Calculated properties

crystal  symmetry  method  remark  formation energy from the elements [eV atom⁻¹]
YScZnNi  F-43m  PBEsol  -  -0.4
CaZn2GaAl  Imm2, #44  HSE06  doubtful: it includes the strain energy of another functional's geometry  -0.3
Cu2AgB  R3m  r²SCAN+SOC  doubtful: it includes the strain energy of another functional's geometry  0.4
Ti2Te  I4/mmm, #139  AM05  -  -0.5
HfTiN2O  I4mm  PBEsol  -  -2.2
TaTi2C3  P4/nmm, #129  PBEsol  -  -0.9
Cs2AuBr  Cmcm, #63  HSE06  -  -1.1
W2Re2TeSSe6  Pm, #6  SevenNet-l3i5 (machine-learned potential)  doubtful: it includes the strain energy of another functional's geometry  -0.3
Ag2ZnPbTe4  I-42m, #121  LDA  doubtful: it includes the strain energy of another functional's geometry  -0.1
HfNbF6  Fm-3m  r2SCAN  -  -3.2
CsCdP  P-6m2  RPA@r²SCAN  -  -0.4
Ir2Si  Fm-3m, #225  vdW-DF3-opt1  -  -0.4
CdZnTe2  P3m1, #156  HSE06  doubtful: it includes the strain energy of another functional's geometry  -0.6
CaZnIn  I4/mmm, #139  HSE06  doubtful: it includes the strain energy of another functional's geometry  -0.3
AgCu  Pm-3m, #221  HSE06  -  0.1
BaNb2O6  C2/m, #12  optB88-vdW  -  -3.2